Simulation summary

[HSE06] monoclinic Ge₂BiSbTe₅(010) slab (Cm), film thickness 6.1 Å: conduction band minimum below the vacuum level = 3.74 eV
[GGA-PBEsol] orthorhombic zirconium titanate (Pmc2₁): cell parameter a = 3.853 angstrom, lattice parameter b = 9.357 angstrom, unit-cell parameter c = 6.126 angstrom, mass per unit volume = 3.054 g cm⁻³, mean nearest-neighbor separation = 1.893 angstrom, mean bond length at the Zr site for 5-fold coordination = 2.023 angstrom [experiment: ZrTiO4 (orthorhombic, Pbcn): density 5.15 g/cm³ (theoretical density from unit cell)]